CaInN in P4/nmm / HSE06 hybrid DFT / density of states N(E) averaged over approximately E_F ± 0.2 eV 0.099 states/eV per atom
Co3Si in P6_3/mmc, no. 194, uniaxial strain ε = -2.4% along [0001] / DFT (PBEsol) / density of states N(E) averaged over approximately E_F ± 0.2 eV 1.140 states/eV per atom / E_strain 8.612 meV per atom / uniaxial tensile stress (negative in compression) -11.37 GPa